Computed values

formula & symmetry & case & theory & result \\
\hline
Sr7H12Br2 & P-6 & neutral Br vacancy (V_Br) (23-fold site), 63-atom cell & DD-r2SCANH & computed largest spacing between adjacent energy levels near the Fermi level 2.897 eV; computed highest occupied to lowest unoccupied eigenvalue gap 1.935 eV; net spin magnetic moment per cell 1 μ_B; largest on-site spin moment 0.012 μ_B \\
infinite-layer barium cuprate & - & N dopant on an O site (N_O), 1 in 16 & r2SCAN meta-GGA & substitution energy 4.63 eV \\
NbMo7 & R-3m & - & r2SCAN-L & DOS near EF (about ±0.4 eV) 0.559 states/eV per atom \\
Rb2VF2Br4 & I4/mmm & - & PBEsol+SOC & largest on-site spin moment 0.958 μ_B; maximum absolute m_orb over all atomic sites 0.049 μ_B \\